According to r²SCAN, AuCu6Ge2 (Immm) has a Cu 3d PDOS per atom integrated over occupied states of 9.8, a centroid of the occupied Cu 3d PDOS (EF = 0) of -3.13 eV, an Au 5d PDOS per atom integrated over occupied states of 9.7, a centroid of the occupied Au 5d PDOS (EF = 0) of -4.81 eV, a Ge 4s PDOS per atom integrated over occupied states of 1.6 and a centroid of the occupied Ge 4s PDOS (EF = 0) of -8.86 eV. At the r²SCAN level, F4ORb2Se (Cmcm) shows a F 2p PDOS per atom integrated over occupied states of 5.6 and a fluorine 2p band centre (filled states only, valence band top at zero) of -2.34 eV. At the r²SCAN level, V2Ru3Ir3 (Pm) shows a V 3d PDOS per atom integrated over occupied states of 3.8, a centroid of the occupied V 3d PDOS (EF = 0) of -2.04 eV, a Ru 4d PDOS per atom integrated over occupied states of 7.2, a centroid of the occupied Ru 4d PDOS (EF = 0) of -2.95 eV, an Ir 5d PDOS per atom integrated over occupied states of 7.8 and a centroid of the occupied Ir 5d PDOS (EF = 0) of -3.57 eV. At the r²SCAN level, Au6Ga2Sn (C2/m) shows a Sn 5s PDOS per atom integrated over occupied states of 1.6, a centroid of the occupied Sn 5s PDOS (EF = 0) of -7.48 eV, a Sn 5p PDOS per atom integrated over occupied states of 2.8 and a centroid of the occupied Sn 5p PDOS (EF = 0) of -3.97 eV. At the r²SCAN level, B2InLuO6 (R-3) shows a Lu 5d PDOS per atom integrated over occupied states of 1.1, a lutetium 5d band centre (filled states only, valence band top at zero) of -3.34 eV, a Lu 4f PDOS per atom integrated over occupied states of 14, a lutetium 4f band centre (filled states only, valence band top at zero) of -1.79 eV, an In 5s PDOS per atom integrated over occupied states of 0.5 and an indium 5s band centre (filled states only, valence band top at zero) of -5.53 eV. At the r²SCAN level, Tl3Cd2SnF9 (P-3m1) shows a Tl 6s PDOS per atom integrated over occupied states of 1.9, a thallium 6s band centre (filled states only, valence band top at zero) of -4.18 eV, a Tl 6p PDOS per atom integrated over occupied states of 0.4, a thallium 6p band centre (filled states only, valence band top at zero) of -4.40 eV, a Cd 4d PDOS per atom integrated over occupied states of 9.9 and a cadmium 4d band centre (filled states only, valence band top at zero) of -7.26 eV. According to r2SCAN+rVV10, IrLa4RhSe2 (P2/m) has an Ir 5d PDOS per atom integrated over occupied states of 8.1, a centroid of the occupied Ir 5d PDOS (EF = 0) of -2.54 eV, a Se 4p PDOS per atom integrated over occupied states of 4.5 and a centroid of the occupied Se 4p PDOS (EF = 0) of -3.65 eV. At the r²SCAN level, F5KSe (Pnma) shows a K 3p PDOS per atom integrated over occupied states of 6.0, a potassium 3p band centre (filled states only, valence band top at zero) of -10.17 eV, a Se 4p PDOS per atom integrated over occupied states of 1.7, a selenium 4p band centre (filled states only, valence band top at zero) of -5.47 eV, a F 2p PDOS per atom integrated over occupied states of 5.5 and a fluorine 2p band centre (filled states only, valence band top at zero) of -2.82 eV. At the r2SCAN+rVV10 level, Ba2NPtRh (P4/mmm) shows a N 2p PDOS per atom integrated over occupied states of 4.1 and a centroid of the occupied N 2p PDOS (EF = 0) of -3.92 eV. According to r2SCAN+rVV10, C12H24AgI3S6 (C2/m) has an Ag 4d PDOS per atom integrated over occupied states of 9.9, a silver 4d band centre (filled states only, valence band top at zero) of -2.81 eV, a C 2p PDOS per atom integrated over occupied states of 3.2, a H 1s PDOS per atom integrated over occupied states of 0.6, a hydrogen 1s band centre (filled states only, valence band top at zero) of -6.38 eV and a S 3p PDOS per atom integrated over occupied states of 4.1. At the r²SCAN level, Mg6PtRh5 (Immm) shows a Rh 4d PDOS per atom integrated over occupied states of 8.9, a centroid of the occupied Rh 4d PDOS (EF = 0) of -1.74 eV, a Pt 5d PDOS per atom integrated over occupied states of 9.4 and a centroid of the occupied Pt 5d PDOS (EF = 0) of -3.11 eV. At the r2SCAN+U level, CuO5OsTl (C2/c) shows a Tl 6s PDOS per atom integrated over occupied states of 1.5, a centroid of the occupied Tl 6s PDOS (EF = 0) of -3.77 eV, a Tl 6p PDOS per atom integrated over occupied states of 0.6, a centroid of the occupied Tl 6p PDOS (EF = 0) of -4.17 eV, a Cu 3d PDOS per atom integrated over occupied states of 9.4 and a centroid of the occupied Cu 3d PDOS (EF = 0) of -2.90 eV. According to r²SCAN, Y3Mn4Ge4 (Immm) has an Y 4d PDOS per atom integrated over occupied states of 2.2, a centroid of the occupied Y 4d PDOS (EF = 0) of -2.55 eV, a Mn 3d PDOS per atom integrated over occupied states of 5.6, a centroid of the occupied Mn 3d PDOS (EF = 0) of -3.08 eV, a Ge 4s PDOS per atom integrated over occupied states of 1.4 and a centroid of the occupied Ge 4s PDOS (EF = 0) of -9.10 eV. At the r²SCAN level, Ca2Ge4IrRh3 (P-4m2) shows a Rh 4d PDOS per atom integrated over occupied states of 8.4, a centroid of the occupied Rh 4d PDOS (EF = 0) of -3.02 eV, an Ir 5d PDOS per atom integrated over occupied states of 8.2, a centroid of the occupied Ir 5d PDOS (EF = 0) of -3.26 eV, a Ge 4s PDOS per atom integrated over occupied states of 1.5 and a centroid of the occupied Ge 4s PDOS (EF = 0) of -9.41 eV. According to r2SCAN+rVV10, AlLa3Se7Ti (P63) has a Se 4p PDOS per atom integrated over occupied states of 4.6 and a selenium 4p band centre (filled states only, valence band top at zero) of -3.41 eV. According to r²SCAN, Ga2InSc5 (I4/mcm) has a Ga 4s PDOS per atom integrated over occupied states of 1.2, a centroid of the occupied Ga 4s PDOS (EF = 0) of -6.49 eV, a Ga 4p PDOS per atom integrated over occupied states of 2.8 and a centroid of the occupied Ga 4p PDOS (EF = 0) of -1.97 eV. According to r²SCAN, tetragonal As2BaZn2 has an As 4p PDOS per atom integrated over occupied states of 4.8 and a centroid of the occupied As 4p PDOS (EF = 0) of -2.82 eV. At the r²SCAN level, C15Er12Re5 (P-62m) shows an Er 5d PDOS per atom integrated over occupied states of 1.9, a centroid of the occupied Er 5d PDOS (EF = 0) of -3.45 eV, a Re 5d PDOS per atom integrated over occupied states of 5.6, a centroid of the occupied Re 5d PDOS (EF = 0) of -3.57 eV, a C 2p PDOS per atom integrated over occupied states of 3.2 and a centroid of the occupied C 2p PDOS (EF = 0) of -3.90 eV. According to r²SCAN, GeTaV (P-62m) has a Ge 4p PDOS per atom integrated over occupied states of 3.1 and a centroid of the occupied Ge 4p PDOS (EF = 0) of -4.06 eV. According to r2SCAN+U, CoO6PtSb (P-31c) has a Sb 5p PDOS per atom integrated over occupied states of 1.0, a centroid of the occupied Sb 5p PDOS (EF = 0) of -5.40 eV, an O 2p PDOS per atom integrated over occupied states of 4.9 and a centroid of the occupied O 2p PDOS (EF = 0) of -3.49 eV. According to r2SCAN+rVV10, C9H12O8Zn (P-1) has an O 2p PDOS per atom integrated over occupied states of 4.8 and an oxygen 2p band centre (filled states only, valence band top at zero) of -4.22 eV. According to r²SCAN, YGaTeO6 (P-31c) has an Y 4d PDOS per atom integrated over occupied states of 1.0, an yttrium 4d band centre (filled states only, valence band top at zero) of -2.59 eV, a Ga 4s PDOS per atom integrated over occupied states of 0.5, a gallium 4s band centre (filled states only, valence band top at zero) of -5.31 eV, a Ga 4p PDOS per atom integrated over occupied states of 0.7 and a gallium 4p band centre (filled states only, valence band top at zero) of -3.35 eV. At the r²SCAN level, AuCdLa (P-62m) shows a Cd 4d PDOS per atom integrated over occupied states of 9.9 and a centroid of the occupied Cd 4d PDOS (EF = 0) of -9.01 eV. According to r²SCAN, O11Sm2Te4 (C2/c) has an O 2p PDOS per atom integrated over occupied states of 5.0 and an oxygen 2p band centre (filled states only, valence band top at zero) of -2.53 eV.